monoclinic strontium sulfite (space group #11) was studied in HSE06@PBE, where its calculated band-gap energy equals 5.97 eV. The (110) surface of ScZrZn2 (space group Fm-3m) (11.6 Å film) was studied in HSE12s+SOC, where its calculated band-gap energy equals 0.00 eV. Within TASK, tetragonal Hg₃STe₂ (space group #119) is found to have a calculated band-gap energy of 0.00 eV. Within HSE06, monoclinic Y₈FeGa₂(100) (space group #12) (d_slab = 8.5 Å) is found to have a calculated band-gap energy of 0.00 eV.